DFT results

r2SCAN+rVV10 run on TiCr2Te6 (40-1) (C2/m, #12), top layer Te, then Te, Cr, Te and Ti finished: vacuum work function = 5.38 eV
r2SCAN meta-GGA run on Al2Au2Sm (001) (P4/nmm, #129), top layer Sm, then Al finished: vacuum work function = 2.73 eV
r2SCAN meta-GGA run on FeAg3F8 (100) (P1, #1), top layer Ag, then F finished: vacuum work function = 7.02 eV
r2SCAN meta-GGA run on Sr2Ag2Sn (C2/c), (001) surface, ending in Sr over Sn finished: vacuum work function = 2.36 eV
r2SCAN meta-GGA run on Os2HoSi2 (103) (I4/mmm, #139), top layer Os, then Si finished: vacuum work function = 4.42 eV
r2SCAN+rVV10 run on Ag3VSe2S2 (Cmm2), (201) surface, ending in 3 Ag over Se finished: vacuum work function = 5.95 eV
r2SCAN meta-GGA run on NiRh4Al3 (P4/mmm), (101) surface, ending in NiAl over 2 Rh finished: vacuum work function = 4.26 eV
r2SCAN meta-GGA run on Cr4CoNiS8 (310) (F-43m, #216), top layer a half-occupied layer of S, then Cr (out of NiCoCr2), a half-occupied layer of S, a half-occupied layer of Cr2S4, a half-occupied layer of S, NiCoCr (out of NiCoCr2), a half-occupied layer of S and Cr2S4 finished: vacuum work function = 5.58 eV